DFT results

Ca3Al2Sb4 [Pnnm], (110) surface by r²SCAN -> surface energy 0.6 J/m2
half-Heusler FeSbTi, (110) facet by r²SCAN+rVV10 -> surface energy 1.8 J/m2
W2AlSi3 [P4mm], (102) surface by r²SCAN -> surface energy 2.4 J/m2
ordered Hf0.75Ti0.25O2 [I-42m], (112) facet by r²SCAN -> surface energy 1.5 J/m2